Calculations on cubic Li2TlPb (space group No. 225) with r2SCAN yield a ΔE_f of -0.28 eV/atom. With r2SCAN, we obtain for tetragonal SrBi2Al2O7 (space group No. 139) a ΔE_f of -2.32 eV/atom. Calculations on Nowotny–Juza LiCdP with HSE06 yield a ΔE_f of -0.55 eV/atom. With r2SCAN, we obtain for tetragonal OsRhAl2 (space group No. 123) a ΔE_f of -0.83 eV/atom. Calculations on cubic AcIrH3 (space group No. 221) with r2SCAN yield a ΔE_f of -0.49 eV/atom. Calculations on TlBr3 (space group R-3m) with r2SCAN+rVV10 yield a ΔE_f of -0.48 eV/atom. When TlBr3 (phase not stated) is measured, the formation enthalpy is -59 kcal/mol (298 K). Calculations on orthorhombic RuOsGe2Si (space group No. 60) with r2SCAN+rVV10 yield a ΔE_f of -0.33 eV/atom. With r2SCAN, we obtain for monoclinic sodium tellurate(IV) (Na2TeO3) (space group No. 9) a ΔE_f of -1.56 eV/atom. In experiments on Na2TeO3 (P21/c), the formation enthalpy is -1003 kJ/mol. Calculations on tetragonal Zr4RhP (space group No. 124) with r2SCAN yield a ΔE_f of -0.84 eV/atom. With r2SCAN+rVV10, we obtain for hexagonal NaMo3Te3 (space group No. 176) a ΔE_f of -0.49 eV/atom. With r2SCAN, we obtain for hexagonal Tl3SbO4 (space group No. 173) a ΔE_f of -1.05 eV/atom. With r2SCAN, we obtain for tetragonal LuNiBN (space group No. 129) a ΔE_f of -1.22 eV/atom. With r2SCAN, we obtain for trigonal CdAlCl4 (space group No. 147) a ΔE_f of -1.55 eV/atom. With r2SCAN+rVV10, we obtain for monoclinic NbSe2Br2 (space group No. 12) a ΔE_f of -0.90 eV/atom. With r2SCAN, we obtain for rhombohedral CdIn3 (space group No. 166) a ΔE_f of 0.01 eV/atom. Calculations on orthorhombic ThRuSn (space group No. 62) with r2SCAN yield a ΔE_f of -0.59 eV/atom.